Simulation summary

## Au3V (I4/mmm, tetragonal)
r2SCAN+rVV10 results
remark: not the ground state
density of states within about 0.2 eV of the Fermi level: 0.726 states/eV per atom
mean Fermi velocity: 3.313 10⁵ m/s
spin polarisation near the Fermi level: 42.70 %
largest spin moment on one atom: 2.414 μB

## Cu4In2MgTi (P4/mmm, tetragonal)
r2SCAN results
density of states within about 0.2 eV of the Fermi level: 0.320 states/eV per atom

## Ba2Bi3 (Immm, orthorhombic), biaxial ε_∥ = -2%, (001) plane
r2SCAN+D3(BJ) results
density of states within about 0.2 eV of the Fermi level: 0.384 states/eV per atom
energy relative to the unstrained cell: 8.796 meV/atom
mean in-plane stress, positive in tension: -1.891 GPa

## Ca2LuS3 (P-3m1, trigonal)
SCAN+rVV10 results
density of states within about 0.2 eV of the Fermi level: 0.205 states/eV per atom

## SeSiY2 (P4/mmm, tetragonal)
LDA results
density of states within about 0.2 eV of the Fermi level: 0.222 states/eV per atom
mean Fermi velocity: 5.531 10⁵ m/s
shear modulus (Hill average): 50.65 GPa
Young's modulus (Hill average): 127.1 GPa
elastic constant C11: 141.3 GPa
elastic constant C12: 92.80 GPa

## Pd2V3 (I4/mmm, tetragonal)
r2SCAN+SOC results
density of states within about 0.2 eV of the Fermi level: 0.841 states/eV per atom

## Al2CdZn4 (C2/m, monoclinic)
PBEsol results
remark: doubtful
density of states within about 0.2 eV of the Fermi level: 0.330 states/eV per atom

## Au3Cu5 (Cmmm, orthorhombic), at 9 GPa
r2SCAN+SOC results
density of states within about 0.2 eV of the Fermi level: 0.271 states/eV per atom

## LiO8 (C2)
AM05 results
density of states within about 0.2 eV of the Fermi level: 0.321 states/eV per atom

## Al2HfMg (P4/mmm, tetragonal), at the lattice parameters of HfZnAl2
revTPSS results
density of states within about 0.2 eV of the Fermi level: 0.262 states/eV per atom
mean Fermi velocity: 7.691 10⁵ m/s

## ZrCdAg2 (I-4m2)
r2SCAN results
density of states within about 0.2 eV of the Fermi level: 0.402 states/eV per atom
mean Fermi velocity: 5.068 10⁵ m/s
Drude plasma energy (mean over directions): 3.907 eV
Drude plasma energy (in the basal plane): 3.895 eV
Drude plasma energy (along c): 3.931 eV
resistivity times mean free path, ρλ (mean over directions): 17.92 10⁻¹⁶ Ω m²

## C2SiW (Pmc2_1, orthorhombic)
PBEsol results
density of states within about 0.2 eV of the Fermi level: 0.308 states/eV per atom
shear modulus (Hill average): 116.8 GPa
Young's modulus (Hill average): 302.2 GPa
Poisson's ratio (Hill average): 0.293
longitudinal speed of sound in a polycrystal: 6.672 km/s
transverse speed of sound in a polycrystal: 3.610 km/s

## Ag3AuLa2Si4 (C222, orthorhombic), at 3 GPa
vdW-DF-cx results
density of states within about 0.2 eV of the Fermi level: 0.250 states/eV per atom

## SrZrAg2Zn2 (P-3m1)
PBEsol results
density of states within about 0.2 eV of the Fermi level: 0.671 states/eV per atom
shear modulus (Hill average): 22.97 GPa
Young's modulus (Hill average): 61.45 GPa
elastic constant C11: 134.3 GPa
elastic constant C12: 69.78 GPa
elastic constant C13: 28.56 GPa

## GeLa2SnZn2 (P-6m2, hexagonal)
WC results
density of states within about 0.2 eV of the Fermi level: 0.766 states/eV per atom

## CaGa2Rh3 (P6/mmm, hexagonal)
HISS+SOC results
remark: doubtful
density of states within about 0.2 eV of the Fermi level: 0.311 states/eV per atom

## TaW2Ti (Imm2), on the lattice of TaW2Mo
AM05 results
density of states within about 0.2 eV of the Fermi level: 0.888 states/eV per atom
mean Fermi velocity: 4.369 10⁵ m/s

## CNZr2 (Pmma, orthorhombic)
rMS-RPBEl results
density of states within about 0.2 eV of the Fermi level: 0.380 states/eV per atom

## Pb3Si (Pmma, orthorhombic)
r2SCAN+SOC results
density of states within about 0.2 eV of the Fermi level: 0.170 states/eV per atom

## HfTiNbGe (P4mm), on the lattice of HfTiNbSn
WC results
density of states within about 0.2 eV of the Fermi level: 0.840 states/eV per atom
mean Fermi velocity: 3.049 10⁵ m/s

## Ta3Mn (P4/mmm)
LDA (VWN) results
density of states within about 0.2 eV of the Fermi level: 1.008 states/eV per atom
mean Fermi velocity: 4.493 10⁵ m/s

## LuTe (P-6m2, hexagonal), at the lattice parameters of ZrTe
AM05 results
density of states within about 0.2 eV of the Fermi level: 0.926 states/eV per atom
mean Fermi velocity: 3.960 10⁵ m/s

## Al3Cu2NiZr3 (P-62m, hexagonal)
PBEsol results
density of states within about 0.2 eV of the Fermi level: 0.533 states/eV per atom
shear modulus (Hill average): 76.30 GPa
Young's modulus (Hill average): 193.2 GPa
elastic constant C11: 222.6 GPa
elastic constant C12: 84.34 GPa
elastic constant C13: 107.4 GPa

## Au5Mn (Cmmm, orthorhombic), at the lattice parameters of MnPd5
HSE03 results
density of states within about 0.2 eV of the Fermi level: 0.278 states/eV per atom
spin polarisation near the Fermi level: -11.74 %
largest spin moment on one atom: 4.435 μB

## Mo5Ti (C2/m, monoclinic)
PBEsol results
density of states within about 0.2 eV of the Fermi level: 0.546 states/eV per atom
Drude plasma energy (mean over directions): 6.508 eV
resistivity times mean free path, ρλ (mean over directions): 8.350 10⁻¹⁶ Ω m²

## Sc2HfN (Immm), -1.2% biaxial strain in the (001) plane
r2SCAN results
density of states within about 0.2 eV of the Fermi level: 0.741 states/eV per atom
mean Fermi velocity: 2.886 10⁵ m/s
energy relative to the unstrained cell: 4.698 meV/atom
mean in-plane stress, positive in tension: -3.490 GPa

## Al2V (P6/mmm, hexagonal)
LDA+SOC results
density of states within about 0.2 eV of the Fermi level: 1.006 states/eV per atom

## Ga2La2Sc (Immm, orthorhombic)
HSE06 results
density of states within about 0.2 eV of the Fermi level: 0.713 states/eV per atom

## AlZnZr2 (Cmmm, orthorhombic)
r2SCAN results
density of states within about 0.2 eV of the Fermi level: 0.680 states/eV per atom
mean Fermi velocity: 3.561 10⁵ m/s
Drude plasma energy (mean over directions): 4.009 eV
resistivity times mean free path, ρλ (mean over directions): 13.59 10⁻¹⁶ Ω m²

## C4NbTa5 (P4/m, tetragonal)
r2SCAN results
density of states within about 0.2 eV of the Fermi level: 0.398 states/eV per atom

## AlO4W (Cmmm, orthorhombic), +2% (001) biaxial strain, out-of-plane dimension fixed
PBEsol results
density of states within about 0.2 eV of the Fermi level: 0.236 states/eV per atom
energy relative to the unstrained cell: 14.22 meV/atom
mean in-plane stress, positive in tension: 10.91 GPa

## C3Hf2Ti (I4/mmm, tetragonal)
r2SCAN results
density of states within about 0.2 eV of the Fermi level: 0.122 states/eV per atom
shear modulus (Hill average): 190.9 GPa
Young's modulus (Hill average): 457.1 GPa
elastic constant C11: 505.8 GPa
elastic constant C12: 134.1 GPa
elastic constant C13: 113.6 GPa